Calculated properties

r²SCAN+D4 gives PtTeS (P31c) a net magnetic moment μ of 0.00 Bohr magnetons per atom. r²SCAN+rVV10 gives Li2ZnSnO4 (I-4) a D_calc of 4.67 g/cc, an energy relative to the most stable decomposition products of 99 meV/atom and a cohesive energy of 4.38 eV atom⁻¹. r²SCAN predicts that PrNiGe (Pnma, #62) has a formation energy from the elements of -0.69 eV atom⁻¹. r²SCAN+rVV10 predicts that NaLuSnO4 (Pnma, #62) has a formation energy from the elements of -2.62 eV atom⁻¹. vdW-DF3-opt2 gives ThNI (P4/nmm) a net magnetic moment μ of 0.00 Bohr magnetons per atom. VASP (PBEsol with hybrid band edges) predicts that 33% GaAs-alloyed GaP:Be (N_Be = 10^19.15 cm⁻³, T_growth = 900 °C, anion share = 0.5) has a log₁₀ of the hole density in cm⁻³ of 19.14, a log10(compensating charge concentration [cm^-3]) of 17.08 and a chemical-potential supersaturation of -0.216 eV. r²SCAN+rVV10 predicts that K3Cu3Se2S (Cmcm, #63) has a D_calc of 3.28 g/cc, an energy relative to the most stable decomposition products of 28 meV/atom and a cohesive energy of 3.43 eV atom⁻¹. r²SCAN gives Sr4PtO6 (R-3c) a D_calc of 6.52 g/cc, an energy relative to the most stable decomposition products of -83 meV/atom and a cohesive energy of 5.21 eV atom⁻¹. r²SCAN+rVV10 gives NbS2Cl2 (P-1, #2) a net magnetic moment μ of 0.00 Bohr magnetons per atom. VASP (PBE, initial state) gives a surface with HS–Si(O)–S–Si–Cl dimers a Si 2p binding energy shift of the right atom of 0.98 eV. VASP (mBJ) predicts that 20 µm of 4H-Al3GaN4, doped to 2e15 cm⁻³ has a breakdown voltage V_B of 11500 V, a peak E-field at breakdown of 6.18 MV/cm, a log10 tunnel current at BV of -7.09 A/cm², an electric field F at α_e = 10⁴ cm⁻¹ of 6.96 MV/cm and an electron drift velocity at the onset of breakdown of 0.592 10⁷ cm/s. r²SCAN gives ThCu2Si2 (I4/mmm, #139) a net magnetic moment μ of 0.00 Bohr magnetons per atom.